| Crystal | Space group | Case | Method | Lowest optical phonon at the zone centre (negative if imaginary) [cm⁻¹] |
|---|---|---|---|---|
| epsilon-InSe | P-6m2, hexagonal | - | LDA | 25.12 |
| ordered InSe0.5S0.5 | R3m, rhombohedral | - | PBE+D3(BJ) | 42.28 |
| ordered In0.5Ga0.5Se | R3m, rhombohedral | +1.5% [1-100] uniaxial strain | rev-vdW-DF2 | 44.36 |
| Co3Ag3Sn2 | Pmm2, orthorhombic | - | PET-OMat-S (machine-learned potential) | 32.81 |
| Tl3ClBr2 | P-6m2, hexagonal | under biaxial strain of +1.2% in the (0001) plane | PET-MAD-S 1.6 (machine-learned potential) | 23.16 |
| half-Heusler YPdBi | - | +3% [110] uniaxial strain | GGA-PBE | 113.1 |
| Nb2CGe | R-3m, rhombohedral | - | SevenNet-0 (machine-learned potential) | 125.6 |
| InGaAl2Sb4 | P3m1, trigonal | - | PET-MAD-S 1.6 (machine-learned potential) | 33.51 |
| NbW2C2N | P3m1, trigonal | - | PET-OMat-S (machine-learned potential) | 136.4 |
| Sc3Y2N5 | I4/mmm, tetragonal | - | PET-OMat-S+D3(BJ) (machine-learned potential) | 104.6 |
| K2TeCl3Br3 | R3m, rhombohedral | - | PET-OMAD-S+D3(BJ) (machine-learned potential) | -43.87 |
| AsGaN2 | P3m1, trigonal | - | GGA-PBEsol | 68.71 |
| SnS2 | - | sheet, +3% biaxial strain in its plane | GGA-PBEsol | 190.4 |
| ordered NbAs0.5P0.5 | Imm2, orthorhombic | under biaxial strain of -1% in the (001) plane | PET-OMAD-S (machine-learned potential) | 151.3 |
| AlYO3 | P3m1, trigonal | - | SevenNet-l3i5 (machine-learned potential) | 130.7 |
| CdZn3SeTe3 | P3m1, trigonal | - | r²SCAN | 28.95 |